Relaxed structures from a DFT study of interstitial Ge near the interface of HfO2/SiO2 on Si0.75Ge0.25(001) strained to Si

They can include metastable forms and reference structures, such as a clean host or a free molecule. Learned potentials proposed many of the starting structures, and made any amorphous part.

A periodic cell (Ge45H8Hf66O260Si200, charge -1, net moment 1 μB), relaxed in HSE06:
579
Lattice="10.8885 10.8885 0 -10.8885 10.8885 0 1.0626 -0.3853 38.1647" pbc="T T T"
O -8.048 13.687 0.045
O -2.571 8.125 0.132
O 2.854 13.606 0.066
O -2.676 19.066 0.084
Si -1.431 9.28 0.218
Si 4.033 14.725 0.226
Si -6.861 14.808 0.187
Si -1.473 20.153 0.169
Si 1.607 1.769 0.312
Si 1.976 7.079 0.308
Si -6.838 9.382 0.271
Si 4.059 9.385 0.301
Si 1.592 12.615 0.337
Si 1.974 17.936 0.285
Si -3.685 6.98 0.41
Si -3.713 17.862 0.398
Si -1.756 3.564 0.508
Si -3.403 12.708 0.495
Si 7.488 12.689 0.51
Si -1.742 14.456 0.498
Si 0.176 19.011 1.419
Si 0.228 8.154 1.524
Ge -8.076 10.953 1.52
Si -5.216 13.765 1.54
Si 3.034 5.515 1.649
Ge -5.315 8.174 1.621
Ge 5.569 8.167 1.65
Ge 2.824 10.938 1.569
Si 8.501 10.933 1.641
Si 5.67 13.663 1.631
Si 3.05 16.365 1.62
Si -2.411 10.944 1.653
Ge -2.578 16.285 1.732
Ge 0.068 2.752 1.768
Ge -2.587 5.388 1.75
Ge 0.063 13.632 1.774
Si -6.591 12.357 2.826
Si -1.07 17.675 2.95
Si 1.435 20.375 2.861
Ge 1.53 4.226 3.011
Si -1.093 6.798 2.978
Si 1.51 9.525 2.993
Ge -3.904 9.599 2.979
Ge 7.012 9.602 2.977
Si 4.297 12.255 2.952
Ge 1.551 15.089 3.006
Si -6.546 6.756 3.069
Si 4.315 6.797 3.123
Si -3.974 14.995 3.13
Si -1.121 1.28 3.175
Si -3.975 4.09 3.15
Si -1.142 12.181 3.185
Si -5.309 11.032 4.245
Si 2.805 18.988 4.199
Ge -7.946 13.634 4.335
Ge -2.476 19.039 4.346
Si -2.531 2.716 4.43
Ge -2.503 8.165 4.372
Si 2.904 8.2 4.387
Si -10.606 10.82 4.444
Si 5.616 10.925 4.388
Si -2.567 13.597 4.443
Ge 2.932 13.614 4.368
Si 0.192 16.386 4.442
Si -5.246 5.465 4.526
Si 0.181 5.517 4.457
Si 0.245 10.846 4.482
Si -5.241 16.362 4.519
Si -7.415 10.169 4.92
Si 1.571 17.73 5.742
Si -1.149 4.092 5.801
Si 4.26 4.106 5.784
Si -3.826 6.788 5.838
Si 7.047 6.826 5.824
Si 1.565 6.851 5.769
Si -1.143 9.515 5.79
Si 4.286 9.546 5.779
Si -9.281 12.239 5.77
Si -3.951 12.217 5.774
Si 1.584 12.251 5.814
Si 6.99 12.254 5.754
Si -1.164 14.976 5.774
Si 4.263 14.98 5.792
Si -1.134 20.41 5.757
Ge -5.739 10.123 6.716
Ge 8.38 10.892 7.135
Si 0.231 2.741 7.152
Si -2.461 5.454 7.192
Ge 2.911 5.477 7.169
Ge 0.185 8.144 7.188
Si 5.668 8.195 7.171
Ge -2.528 10.869 7.162
Si 2.966 10.928 7.179
Ge -5.288 13.607 7.16
Si 0.208 13.621 7.167
Ge 5.627 13.601 7.154
Si -2.477 16.354 7.177
Ge 2.916 16.364 7.161
Ge 0.191 19.034 7.156
Si -7.97 11.005 7.261
Si -5.059 7.999 7.399
Si -1.121 1.374 8.516
Si 4.33 6.814 8.546
Si -1.137 12.247 8.534
Ge -3.89 15.005 8.549
Ge -3.876 4.107 8.56
Si 1.557 4.102 8.562
Si -6.565 6.734 8.618
Si -1.142 6.785 8.624
Ge -9.31 9.537 8.553
Si 7.026 9.538 8.559
Ge 1.575 9.565 8.56
Si 4.304 12.254 8.592
Si 1.552 14.988 8.55
Si -1.15 17.683 8.592
Si -3.754 9.471 8.683
Si -6.595 12.296 8.651
Si 0.174 0.007 9.909
Si 8.382 8.188 9.941
Si -5.165 10.898 9.929
Si 0.164 10.891 9.936
Si 5.707 10.913 9.939
Si 2.963 13.68 9.911
Ge -2.505 2.682 9.958
Si 2.972 2.847 9.954
Si -5.237 5.421 10.005
Si 0.235 5.439 9.966
Si 5.642 5.475 9.959
Ge -7.899 8.163 9.97
Ge 2.98 8.17 9.965
Ge -2.523 13.577 9.955
Si 0.221 16.334 9.952
Si -2.418 8.162 10.053
Si 1.578 1.405 11.13
Si 1.575 12.28 11.144
Si -1.166 4.104 11.292
Si -3.875 6.815 11.309
Si 1.584 6.805 11.349
Si 7.002 6.839 11.283
Si 9.719 9.548 11.349
Si -6.485 9.558 11.289
Si 4.394 9.555 11.292
Si -1.173 14.995 11.281
Si 1.578 17.687 11.335
Si 4.324 4.147 11.401
Si -1.121 9.545 11.428
Si -3.877 12.218 11.41
Si 7.018 12.223 11.408
Si 4.326 14.967 11.398
Ge -7.91 10.992 12.503
Ge 2.983 10.989 12.522
Ge 0.188 2.648 12.552
Ge 0.184 13.543 12.55
Ge -2.536 5.458 12.711
Si 2.997 5.554 12.743
Si 0.261 8.174 12.738
Ge -2.541 16.365 12.684
Si 2.992 16.414 12.716
Si 0.223 19.066 12.682
Ge -5.183 8.184 12.756
Ge 5.703 8.191 12.76
Si -2.53 10.865 12.822
Si 8.357 10.855 12.805
Si -5.21 13.622 12.772
Si 5.679 13.596 12.794
Ge 1.578 4.071 13.89
Si -9.225 9.59 13.87
Si 1.692 9.591 13.912
Ge 1.577 14.956 13.894
Si -1.128 6.838 14.094
Si -6.587 12.219 14.076
Si -1.098 12.205 14.08
Si 4.307 12.205 14.101
Si 9.785 12.198 14.069
Si -1.134 17.735 14.072
Si -6.636 6.911 14.19
Si 4.256 6.929 14.214
Si -3.886 14.996 14.154
Si 7 14.98 14.175
Ge -3.837 9.515 14.358
Ge 7.056 9.519 14.357
Si 2.65 2.493 15.234
Si 0.035 5.193 15.243
Si 2.652 13.383 15.242
Si 0.035 16.098 15.23
Si 0.565 0.169 15.295
Si -2.166 2.954 15.328
Si -7.615 8.768 15.348
Si 0.572 11.063 15.313
Si -2.165 13.863 15.318
Si 3.298 8.781 15.391
Si -5.819 10.418 15.395
Si 5.092 10.422 15.426
Si -5.031 5.754 15.454
Si 5.867 5.757 15.452
Si -2.624 7.821 15.637
Si 8.27 7.823 15.631
O 1.577 1.37 15.744
O -1.062 4.083 15.809
O 1.576 12.27 15.764
O -1.066 14.995 15.803
O -3.808 6.738 15.907
O 7.088 6.74 15.911
H 0.793 16.71 16.341
H 0.799 5.795 16.355
O 3.069 3.288 16.587
O 3.076 14.184 16.59
O 0.326 10.24 16.718
O -2.722 13.102 16.656
O 8.183 13.073 16.669
O 0.32 21.125 16.702
H -5.584 10.842 16.805
H 5.352 10.858 16.828
O 2.495 19.535 16.825
O 5.148 5.379 16.868
O 2.505 8.648 16.857
O 5.131 16.286 16.873
O -1.977 8.069 17.135
O -1.966 18.958 17.126
Si 1.295 9.358 17.691
Si 1.295 20.247 17.672
Si 2.596 3.377 18.124
Si 2.6 14.266 18.127
O -4.415 14.414 18.102
O 6.482 14.428 18.061
O 1.076 3.975 18.247
O -0.839 5.91 18.179
Si -3.019 13.6 18.16
Si 7.868 13.6 18.16
O 1.081 14.866 18.246
O -0.832 16.8 18.179
Si 5.32 4.64 18.28
Si 5.322 15.53 18.275
Si -1.085 7.498 18.367
O 0.346 8.247 18.387
Si -1.079 18.389 18.363
O 0.352 19.139 18.381
O -1.656 14.36 18.648
O -1.66 3.47 18.653
O 3.829 4.219 18.79
Si -0.38 4.484 18.812
O -8.914 10.263 18.832
O -8.209 12.795 18.761
O 2.678 12.792 18.759
O 3.837 15.1 18.795
Si -0.376 15.373 18.81
O 1.968 10.261 18.855
O -3.393 12.364 19.108
O 7.466 12.388 19.128
O -4.939 5.563 19.453
O 5.942 5.573 19.452
Si -8.826 11.638 19.68
Si 2.063 11.643 19.689
O -1.861 7.743 19.8
O -1.859 18.634 19.794
O 0.557 1.251 20.047
O -4.221 10.066 20.133
O 6.661 10.072 20.136
O 0.558 12.15 20.056
O -0.17 4.713 20.387
Si -3.353 11.425 20.405
Si 7.528 11.431 20.411
O -0.169 15.599 20.386
O -1.764 11.129 20.627
O 9.119 11.136 20.614
Si -4.515 5.181 20.967
O -7.97 11.459 21.032
O 2.922 11.467 21.039
Si -4.517 16.073 20.964
Si -0.503 1.021 21.216
Si -0.501 11.911 21.223
O -3.076 4.529 21.259
O -3.077 15.421 21.253
Si -1.695 7.98 21.394
Si -1.696 18.869 21.389
Hf -4.896 8.788 21.452
Hf 5.99 8.792 21.455
O 5.265 15.048 21.599
O -5.624 15.05 21.596
O -4.524 6.652 21.669
O 6.363 6.655 21.669
O 3.235 5.76 21.834
O -0.543 8.942 21.796
O -3.828 12.095 21.788
O 7.063 12.091 21.8
O 3.236 16.648 21.832
O -0.543 19.831 21.789
Hf -1.184 4.455 21.989
O -6.741 8.226 22.045
O 4.146 8.227 22.046
Hf -1.185 15.344 21.987
O -0.862 2.403 22.06
O -0.863 13.293 22.066
O -1.577 6.566 22.238
O -3.047 8.547 22.203
O 7.842 8.549 22.199
O -1.578 17.456 22.235
O 2.84 3.147 22.333
O 1.55 7.707 22.317
O 2.84 14.036 22.338
O 1.55 18.596 22.311
Si 3.874 4.369 22.355
Si 3.874 15.258 22.357
O 0.155 0.275 22.497
Si 3.008 7.189 22.535
O 0.159 11.165 22.502
Si 3.008 18.078 22.532
O -5.476 10.25 22.733
O 5.411 10.251 22.739
Hf -7.764 11.923 22.938
Hf 3.126 11.923 22.946
O 0.378 4.802 23.314
Hf 0.694 9.235 23.301
O 0.378 15.691 23.313
Hf 0.693 20.123 23.295
O -8.299 9.956 23.446
Hf -3.321 6.627 23.488
O 2.591 9.955 23.451
Hf -3.322 17.516 23.485
Hf -4.318 11.733 23.677
Hf 6.57 11.732 23.687
O -6.006 12.821 23.728
O 4.883 12.822 23.738
O 1.575 1.82 23.885
O 1.576 12.708 23.89
O 3.83 4.598 24.01
O -4.429 5.003 23.987
O 3.829 15.49 24.011
O -4.43 15.893 23.986
Hf -0.461 1.541 24.11
O -2.044 4.86 24.112
Hf -0.461 12.428 24.116
O -2.045 15.749 24.108
O 3.341 7.208 24.208
O -5.017 7.602 24.211
O 5.871 7.603 24.21
O -2.492 12.866 24.162
O 8.396 12.869 24.165
O 3.34 18.098 24.205
Hf 1.833 3.828 24.338
Hf -6.45 9.189 24.282
Hf 4.438 9.189 24.288
Hf 1.834 14.718 24.339
O 0.565 7.825 24.827
O 0.564 18.713 24.821
Hf -0.474 6.03 24.891
O -2.171 7.435 24.944
O -0.258 10.606 24.897
O 10.628 10.608 24.892
Hf -0.475 16.918 24.889
O -2.172 18.324 24.942
O -4.677 10.152 25.049
O 6.21 10.151 25.056
Hf 5.031 5.913 25.151
O -7.186 11.219 25.224
O 3.703 11.219 25.231
Hf -3.401 14.491 25.173
Hf 7.489 14.492 25.177
Hf 5.033 16.802 25.151
O 0.105 3.061 25.419
O 0.105 13.952 25.421
O 1.365 5.48 25.619
O 1.365 16.37 25.617
O -4.325 12.561 25.683
O 6.565 12.56 25.691
Hf -6.362 13.073 25.862
Hf 4.528 13.073 25.871
O 2.704 3.003 26.052
O 2.705 13.892 26.053
O -5.314 14.891 26.091
O 5.575 14.892 26.093
Hf 2.147 7.311 26.174
O -7.189 8.773 26.183
O 3.699 8.771 26.188
Hf 2.148 18.202 26.168
O -4.2 6.262 26.489
O 6.686 6.263 26.488
O 3.745 6.021 26.669
O -2.29 9.76 26.68
O 8.597 9.762 26.679
O 3.744 16.91 26.666
O -1.112 5.992 26.767
O -1.114 16.878 26.764
Hf -2.597 7.573 26.943
Hf 8.289 7.575 26.941
Hf 10.516 10.423 26.947
Hf -4.073 10.637 26.91
Hf 6.815 10.639 26.917
O 1.446 0.767 27.011
O 1.273 9.115 27.035
Hf -0.371 10.419 26.952
O 1.447 11.654 27.015
O 1.27 20.005 27.028
O -2.913 3.749 27.071
Hf -7.88 10.467 27.067
Hf 3.01 10.465 27.074
O -2.913 14.637 27.067
O -0.97 12.336 27.197
O 9.917 12.339 27.2
Hf 0.926 2.705 27.319
Hf 0.926 13.591 27.32
O -6.206 11.781 27.501
O 4.685 11.778 27.509
O -4.397 8.817 27.716
O 6.494 8.816 27.72
Hf -4.387 4.911 28.058
Hf -4.389 15.8 28.055
O 1.935 6.897 28.229
O -0.923 7.929 28.18
O 1.937 17.787 28.223
O -0.925 18.816 28.175
O -3.638 12.021 28.336
O 7.253 12.021 28.344
O -0.512 3.908 28.358
O -0.513 14.793 28.356
O 2.229 3.779 28.477
Hf -2.027 13.378 28.535
Hf 8.864 13.381 28.541
O 2.23 14.666 28.475
O -5.993 14.565 28.623
O 4.898 14.561 28.625
Hf 3.368 16.349 28.649
Hf 3.369 5.46 28.654
O -2.874 6.169 28.704
O -2.876 17.058 28.702
Hf -0.943 5.85 28.909
Hf -0.945 16.736 28.902
O -5.682 6.389 29.003
O 5.208 6.389 29.005
O -8.128 9.714 29.029
O 2.76 9.713 29.037
O -0.278 10.322 29.028
O 10.609 10.321 29.023
Hf 0.82 8.502 29.139
Hf 0.821 19.39 29.13
Hf -5.307 12.763 29.353
Hf 5.587 12.764 29.362
O 0.906 1.86 29.509
Hf -5.133 8.328 29.546
Hf 5.756 8.326 29.549
O 0.909 12.747 29.513
O -3.602 14.346 29.559
O 7.288 14.347 29.568
O -5.494 10.481 29.802
O 5.398 10.479 29.808
O -7.174 12.391 30.044
O 3.72 12.389 30.051
O 0.168 6.926 30.269
O 0.169 17.811 30.259
Hf 2.339 2.962 30.358
O -1.633 12.751 30.421
O 9.258 12.753 30.427
Hf 2.345 13.848 30.357
O 2.88 5.096 30.534
O -3.521 8.208 30.526
O 7.366 8.21 30.531
O 2.884 15.981 30.528
Hf -7.288 10.363 30.678
Hf 3.604 10.361 30.684
Hf -0.009 11.365 30.744
Hf 10.88 11.363 30.738
O -1.359 4.645 30.9
O -1.358 15.525 30.904
O -6.487 8.478 31.047
O 0.88 9.348 31.046
O 0.885 20.234 31.034
O 4.401 8.474 31.051
O -5.051 13.374 31.386
O 5.842 13.376 31.399
Hf -2.974 14.12 31.551
Hf 7.918 14.118 31.562
O 1.931 0.835 31.747
O 1.046 3.675 31.816
O 1.933 11.722 31.754
O 1.051 14.56 31.813
Si -0.321 4.487 32.118
Si -3.187 8.397 32.093
Si 7.702 8.391 32.097
Si -0.318 15.367 32.119
O 3.49 3.371 32.213
O -3.828 4.912 32.241
O 3.497 14.262 32.214
O -3.834 15.803 32.221
O -1.73 7.832 32.349
Hf 0.26 7.855 32.309
O -1.729 18.712 32.342
Hf 0.26 18.736 32.29
O 2.384 7.201 32.417
O -1.027 10.983 32.435
O 9.867 10.972 32.428
O 2.387 18.088 32.404
O -3.434 9.941 32.471
O 7.459 9.933 32.487
Hf 2.502 5.175 32.62
Hf 2.504 16.063 32.611
Si -6.075 13.471 32.654
Si 4.816 13.474 32.667
O 0.339 5.799 32.77
O -7.695 9.827 32.849
O -3.096 12.584 32.776
O 7.799 12.575 32.782
O 0.341 16.684 32.762
O -4.395 7.58 32.904
O 6.494 7.574 32.908
O 3.2 9.826 32.852
O -6.651 11.987 33.009
O 4.238 11.99 33.02
O 4.717 5.939 33.092
Hf -6.847 7.941 33.116
Hf 4.044 7.939 33.122
Si -2.498 11.128 33.082
Si 8.402 11.121 33.086
Si -8.162 11.35 33.138
Si 2.729 11.348 33.144
O 4.72 16.83 33.096
O -1.143 3.576 33.215
Si -4.521 5.931 33.248
Si 6.365 5.923 33.24
O -1.128 14.457 33.224
O -5.467 14.185 33.982
O 5.415 14.182 34.004
O 0.276 8.714 34.093
O 0.278 19.587 34.074
O 1.9 0.776 34.448
O 1.907 11.652 34.459
O 2.432 5.198 34.577
O 2.42 16.081 34.564
O -3.714 16.703 34.647
O -3.715 5.84 34.659
O -2.663 10.948 34.7
O 8.262 10.944 34.707
Si -0.925 3.422 34.88
Si -0.914 14.3 34.887
O 3.409 7.6 34.973
O 3.4 18.487 34.963
O 0.602 2.878 35.204
O 0.611 13.749 35.224
O 3.467 2.526 35.445
O -1.273 4.9 35.411
O -1.641 7.455 35.4
O -2.105 13.369 35.408
O 8.775 13.379 35.408
O -1.269 15.774 35.423
O -1.646 18.32 35.376
Si -0.149 8.133 35.53
O 3.473 13.398 35.475
Si -5.8 13.688 35.516
Si 5.098 13.652 35.532
Si -0.159 19.008 35.507
Si 1.938 1.953 35.575
Si -2.414 6.051 35.621
Si 2.429 6.445 35.603
O 6.182 12.426 35.644
Si 1.944 12.82 35.595
Si -2.419 16.919 35.615
Si 2.423 17.327 35.591
Si -3.103 12.121 35.72
Si 7.795 12.114 35.717
O -4.709 12.47 35.671
O 0.922 6.975 35.864
O 0.92 17.863 35.868
O -5.495 14.717 36.735
O -0.125 20.09 36.74
O -0.089 9.197 36.781
O 5.436 14.638 36.783
O 1.853 1.272 37.033
O 1.857 12.12 37.047
O 2.835 16.742 37.047
O 2.819 5.88 37.075
O -3.022 5.971 37.118
O -3.043 16.843 37.107
H -5.119 9.54 37.217
O -2.778 11.657 37.218
O 8.102 11.668 37.224
H -0.223 3.613 37.343
H 5.775 9.576 37.261
H -0.182 14.507 37.344
O -6.889 7.893 37.977
O 3.998 7.92 37.979
